DFT results

WC gives Ba<sub>2</sub>MgS<sub>2</sub>Br<sub>2</sub> (I4/mmm) (+3.6% isotropic strain within the (001) plane) a V/N of 30.2 A^3/atom.
r2SCAN meta-GGA gives intermetallic Zr<sub>6</sub>RuRh (I4/mmm) a density of states within about 0.2 eV of the Fermi energy of 0.927 states/eV per atom, a Voigt–Reuss–Hill shear modulus of 49.56 GPa, a polycrystalline Young's modulus (Hill) of 131.0 GPa, a C<sub>11</sub> of 185.9 GPa, a C<sub>12</sub> of 108.4 GPa and a C<sub>13</sub> of 88.31 GPa.
DFT (PBEsol) predicts that intermetallic IrCo<sub>5</sub> (P-62m) has a magnetic moment of 1.33 μB/atom.
r2SCANh predicts that intermetallic LiNbFeSn (F-43m) (+0.5% isotropic strain within the (001) plane) has a calculated E<sub>g</sub>^dir of 1.909 eV.